First-principles data

| crystal | space group | system | method | result |
|---|---|---|---|---|
| Sc8Mg4Hf4As15Te | P4mm | point defect H_{i} | r2SCAN | binding energy of a single interstitial H atom -0.95 eV; excess volume of the cell with one added H atom over the pristine cell 3.8 Å³; change in total cell magnetisation on addition of one hydrogen atom 0.00 Bohr magnetons |
| D03 Ta3W (210) surface | - | - | r2SCAN | E_surf 3.03 J/m² |
| YGeNbO6 | P21/c | - | r2SCAN | ρ_calc 5.58 g/cm³; formation energy with respect to competing phases 60 meV/atom; cohesive energy 6.35 eV per atom |
| NiIr2Sn3 | Cmmm | - | r2SCAN | calculated E_g 0.00 eV |